Computed values

| crystal | system | method | remark | ⁷⁵As isotropic hfcc [MHz] | ⁷⁵As anisotropic hyperfine constant b (A∥ = a + 2b) [MHz] |
|---|---|---|---|---|---|
| cubic gallium(III) arsenide | defect pair of oxygen incorporated on the arsenic sublattice and selenium incorporated on the arsenic sublattice, charge +1, spin 1/2, about Cs symmetry, nucleus: As with 4 Ga at 2.45 to 2.47 Å, 10.24 Å from the atom with the most spin | hybrid DFT (HSE06) | this charge is never the stable one; the isotropic part lacks core polarization; in a test radical the isotropic part was over 25% off the all-electron value | 7.23 | 1.59 |